Task: estimate the GGA-PBEsol result for Pb2SbNbTe6 in P-3m1, trigonal (on the lattice of Ba2SbNbTe6).
Answer: calculated E_gap 0.00 eV

Q: What does rSCAN give for In2AsP in P3m1, trigonal (+2% biaxial strain in the (0001) plane)?
A: The ΔE vs. the undeformed cell is 8.086 meV atom⁻¹ and the mean biaxial stress (tension positive) is 2.560 GPa.

Task: estimate the r²SCAN result for Al5P2As3 in Imm2, orthorhombic.
Answer: average volume per atom 21.9 Å3/atom

Task: estimate the GW (G0W0@LDA) result for KNbSe3 in R3m (at 1.5 GPa).
Answer: calculated smallest valence-to-conduction band gap at the same k-point 1.280 eV

Task: estimate the GGA-PBE result for rhombohedral perovskite LaAlO3.
Answer: enthalpy of formation -3.28 eV/atom
Experiment gives LaAlO3 (R-3c) a formation enthalpy of -1801.6 kJ/mol, or -3.7345 eV/atom (perovskite, 298 K).

Q: What does GGA-PBE give for Ba2HfPbO6 in P4/mmm, tetragonal (+3% biaxial strain in the (001) plane, other dimensions held)?
A: The ΔE vs. the undeformed cell is 25.18 meV atom⁻¹ and the mean biaxial stress (tension positive) is 7.905 GPa.

Task: estimate the r²SCAN result for Al2NP in P3m1.
Answer: enthalpy of formation -0.84 eV/atom

Task: estimate the GFN1-xTB (tight binding) result for Sn2Si in Imma (-0.5% uniaxial strain along [010]).
Answer: ΔE vs. the undeformed cell 0.142 meV atom⁻¹ and tension-positive uniaxial stress -0.285 GPa